{"formula": "monoclinic Ga₂O₃", "case": "defect pair of a substitutional Si impurity at the Ga site and interstitial O (Si(Ga)–Oᵢ), in its lowest form at each charge", "xc": "HSE", "remark": "not checked against measurements", "change in formation energy at a hydrostatic volume change of -1.5% (charge +1, Fermi level at the valence band top) [meV]": 120, "change in formation energy at a hydrostatic volume change of +1.5% (charge +1, Fermi level at the valence band top) [meV]": -117, "change in formation energy at -2% biaxial strain in the (001) plane (charge +1, Fermi level at the valence band top) [meV]": -13, "change in formation energy at +2% biaxial strain in the (001) plane (charge +1, Fermi level at the valence band top) [meV]": 138, "change in formation energy at -1% strain under uniaxial stress along [100] (charge +1, Fermi level at the valence band top) [meV]": 4, "change in formation energy at +1% strain under uniaxial stress along [100] (charge +1, Fermi level at the valence band top) [meV]": -5}
{"formula": "gas-phase dissociative electron attachment e⁻ + MoCl2(PMe3)2 → MoCl2(PMe3)⁻ + PMe3", "xc": "PBE0-D3(BJ)//ωB97X-D3(BJ)", "remark": "not checked against measurements; a ground state's spin is unsure", "thermochemical threshold energy at 0 K [eV]": 0.74}
{"formula": "the reaction Al(EtCp)(CH3)* → Al(EtCp)* + CH3* on Al/Co-terminated CoAl(110)", "xc": "r2SCAN+rVV10//rev-vdW-DF2", "remark": "this method puts whole depositions too far uphill; the slab's lower magnetic state isn't used", "reaction energy (each species adsorbed separately) [eV]": 0.23}
{"formula": "gas-phase reaction MgCpI → MgCp + I", "xc": "PBE0-D3(BJ)", "remark": "not checked against measurements", "bond dissociation enthalpy at 298 K [kJ/mol]": 336.2, "reaction entropy at 298 K and 1 bar [J/(mol K)]": 124}
{"formula": "cubic AlSb", "case": "interstitial C atom (Cᵢ)", "xc": "r2SCAN+rVV10 with HSE06 band edges", "remark": "a lower state may be missing; a charge may not be stable; unreliable, as a larger cell changes the relaxation energy greatly", "mean phonon energy (hole capture at charge -1) [meV]": 23}
{"formula": "bare rutile TiO2(110)", "case": "reaction Ti(CH3COO)3* + CH3COOH(g) → Ti(CH3COO)4* + H* (on O) at a top Ti atom (originally bonded to 5 O), 1.15 nm² cell", "xc": "r2SCAN+rVV10", "remark": "not checked against measurements; a state may be metastable; crowded by its periodic images; sensitive to the slab's thickness", "reaction energy of the ligand's uptake [eV]": -0.87}
{"formula": "W at the Σ13 (510)[001] symmetric tilt grain boundary in bcc Mo", "case": "substituting for Mo 1.6 Å from the boundary plane, one solute atom per 0.76 nm²", "xc": "r²SCAN", "remark": "this method missed its lab check", "segregation energy from a substitutional site in bulk Mo (negative if bound) [eV]": 0.03}
{"formula": "amorphous InGaZnO₄ generated with a cooling rate of 270 K/ps", "case": "O atom (bonded to 1 In, 1 Ga and 1 Zn; 2.79 Å from the defect) at interstitial H (charge +1; as a hydroxyl; nearest metals Zn at 2.4 Å, In at 2.6 Å, Ga at 2.6 Å, In at 2.8 Å and In at 2.9 Å)", "xc": "LAK on r2SCAN geometries", "remark": "such values missed their lab check; a learned potential made the glass", "quadrupole coupling C_Q of ¹⁷O [MHz]": 5.11}